## reaction of adsorbed cyclo[CCCH₂CH₂CCCH₂CH₂] with adsorbed O to adsorbed cyclo[CCCH₂CH₂CCCH₂CH] and OH on Ir(100)
rev-vdW-DF2 results
carbon-hydrogen distance in the activated complex (bond being broken): 1.49 Å
hydrogen-oxygen distance in the activated complex (bond being formed): 1.15 Å
magnitude of the imaginary frequency at the transition state in the rigid-slab approximation: 1186 1/cm
net QTAIM charge on the adsorbate in the transition state: -1.18 e
ZPE correction to the forward barrier: -0.19 eV

## the reaction CH3CH2OH* → CH2CH2OH* + H* on Rh(111) precovered with 2.5 Me-amd per nm², 1.57 nm² cell, Me-amd: N,N'-dimethylacetamidinate
rev-vdW-DF2 results
carbon-hydrogen distance in the activated complex (bond being broken): 1.55 Å
magnitude of the imaginary frequency at the transition state in the rigid-slab approximation: 691 1/cm
net QTAIM charge on the adsorbate in the transition state: -0.14 e
ZPE correction to the forward barrier: -0.16 eV